compound & case & functional & remark & result \\
\hline
a 6-atom Ru cluster on monolayer MoSe2 & lowest heaped or upright form & r2SCAN+rVV10 & the program warned about an electronic state; its magnetic state differs between methods & minimum Ru-Ru interatomic distance in the cluster 2.47 Å; shortest distance to a surface Se atom 2.32 Å; sum of the Bader charges of the cluster atoms 0.52 e; cluster-projected net spin moment, Hirshfeld scheme 9.3 Bohr magnetons; cluster–support adhesion energy, E$_{adh}$ (gas-phase cluster fixed in the adsorbed geometry as reference, positive for binding) 5.28 eV \\
reduced-density amorphous InGaZnO$_4$ (ρ = 4.75 g cm⁻³) & O atom (bonded to 2 Ga and 1 Zn; 3.28 Å from the defect) at interstitial H (charge +1; as a hydroxyl; nearest metals Zn at 2.4 Å, Ga at 2.5 Å, Zn at 2.7 Å, Zn at 3.3 Å and Zn at 3.3 Å) & r2SCAN meta-GGA & not checked against measurements; a learned potential made the glass; includes a lasting rearrangement of the glass; without the cell's charged background, about 0.2 eV higher per unit of positive charge; with the core hole its sign may differ & initial-state O 1s core-level shift (CLS) from the mean O binding energy in the defect-free film 0.11 eV; O 1s binding energy shift without final-state effects, relative to the same atom in the absence of the defect 0.20 eV \\
gas-phase reaction MoO$_2$I⁻ → MoOI + O⁻ & - & ωB97M-V//ωB97X-D3(BJ) & not checked against measurements; unsure, as CCSD(T) disagrees & fragmentation energy at 0 K 7.37 eV \\
aluminum adatom on the aluminum-terminated (001) face of D0_22-type Al$_3$Ti & ideal cut, lowest-energy termination & DFT (PBEsol) & the same calculation in r2SCAN missed its lab check on pure metals' adatoms & migration energy barrier 0.70 eV; effective diffusion barrier, formation energy plus migration barrier, stoichiometric crystal at 300 °C 1.29 eV \\
deprotonation of [La(HO$_2$)(H$_2$O)$_7$]²⁺ in water to give [La(HO$_2$)(OH)(H$_2$O)$_6$]⁺ and H⁺ & ligand, in any protonation state: peroxide & ωB97M-V/SMD//B3LYP-D4 with 12 explicit outer waters & this method missed its lab check; the method's mean absolute error on like measurements is 1.6 log units & −log K$_a$ at 25 °C 9.7; standard Gibbs free energy of reaction at 25 °C 55.4 kJ/mol \\
formation of adsorbed EtCp and SiI$_3$ from adsorbed cyclo[C(CH$_2$CH$_3$)(SiI$_3$)CHCHCHCH] on nickel-terminated delta-Ni$_2$Si(100) (axis convention b < a < c) & - & harmonic transition-state theory on r2SCAN+rVV10//rev-vdW-DF2 & the same calculation in rev-vdW-DF2 missed its lab check on barriers; the path may rise further; only an estimate, as no saddle converged; further bonds break past the saddle & 200 °C forward rate constant, log10(k/s⁻¹) 8.7; 300 °C forward rate constant, log10(k/s⁻¹) 9.3; 400 °C forward rate constant, log10(k/s⁻¹) 9.7; log10 of the backward rate constant in site⁻¹ s⁻¹ at 300 °C and unit coverages -14.4; log10 γ at 300 °C, γ = reaction probability per gas-surface collision 0.0 \\
t-phase HfO$_2$ (space group P42/nmc) & clamped to the polar phase's (001) plane at +1% biaxial strain, in its own lowest orientation & r2SCAN+rVV10 & - & average Bader charge of Hf 2.74 e; average Bader charge of O -1.37 e \\
cubic BAs & interstitial Ni atom, neutral, 1e20 defects/cm³ & r2SCAN + T-matrix and Boltzmann transport & this method missed its lab check; rough, as an atom is too loosely held to be harmonic & ⟨τ$_{ph}$-def⁻¹⟩ at 1.5 THz (IFC perturbation only) 0.81 ns⁻¹; ⟨τ$_{ph}$-def⁻¹⟩ at 2 THz (IFC perturbation only) 3.2 ns⁻¹; ⟨τ$_{ph}$-def⁻¹⟩ at 3 THz (IFC perturbation only) 42 ns⁻¹; ⟨τ$_{ph}$-def⁻¹⟩ at 4 THz (IFC perturbation only) 130 ns⁻¹; ⟨τ$_{ph}$-def⁻¹⟩ at 6 THz (IFC perturbation only) 47 ns⁻¹; ⟨τ$_{ph}$-def⁻¹⟩ at 8 THz (IFC perturbation only) 68 ns⁻¹ \\
chlorinated α-Al2O3(0001), with 5.1 terminal Cl and 5.1 bridging OH per nm² & band of the bend of OH bonded to three Al (the higher in wavenumber of 2 such; 7 modes per cell), 1.4 nm² cell & rev-vdW-DF2 & not checked against measurements & IR intensity per cell from the dynamic dipole normal to the surface 120 km/mol \\
dried a-SiO$_2$ with strained, exposed Si atoms and 1.4 free OH groups per nm² & C atom (bonded to 2 H, O and C) of intact adsorbed BuOH, coverage 0.69 per nm² & r2SCAN ΔSCF on r2SCAN+rVV10 geometries & its lab check passed, but had no case like this; one small patch, and a learned potential made the glass; the surface is metastable, as it has a lower form & BE(C 1s) relative to E$_{vac}$ of the surface prior to adsorption (single-line experimental calibration) 293.22 eV \\
the gas-phase reaction Li(C5Me5) → Li + C5Me5 & - & r2SCAN-D4//PBE0-D3(BJ) & not checked against measurements & bond dissociation enthalpy (BDE) at 298 K 281.5 kJ/mol \\
amorphous AlOF & reaction Al(hfac)* + F* + Hhfac(g) → Al(hfac)2* + HF(g) at a top Al atom (originally bonded to 4 F and 2 O), in a rebuilt form of the surface, 1.39 nm² cell & RPBE//r2SCAN+rVV10 & not checked against measurements; a state may be metastable; one site of one small amorphous model & reaction energy of ligand uptake 1.70 eV \\